Calculations on a surface O atom (bonded to H and Si, and to Al of the adsorbate; 0.1 Å below the adsorbate-free surface's top heavy atom) beside the adsorbed product of the step O-H* + AlMe2(OiPr) → O-AlMe(OiPr)* + CH4 on α-cristobalite SiO2 (101) with silanol number αOH = 4.9 nm⁻² (single silanols) (surface coverage 0.61 nm⁻²) with PBEsol ΔSCF on r²SCAN+rVV10 geometries (remark: its lab check passed, but had no case like this; the product may have lower forms) yield an O 1s binding energy (referenced to the vacuum level of the adsorbate-free surface, calibrated to one measured line) of 539.86 eV and an EB(O 1s) − EB(substrate O 1s) of 1.92 eV.

With HSE06 ΔSCF on r²SCAN+rVV10 geometries, we obtain for a surface O atom (bonded to 4 Hf; 3.0 Å below the surface's top heavy atom; one of 6 alike) of hydroxylated (-111) surface of monoclinic HfO2 (2.3 terminal OH/nm², 2.3 bridging OH/nm², 2.3 H2O/nm²) (remark: its lab check passed, but had no case like this) an O 1s core ionization energy (vacuum-level reference, calibrated using one measured peak) of 535.12 eV and an EB(O 1s) − EB(substrate O 1s) of 0.40 eV.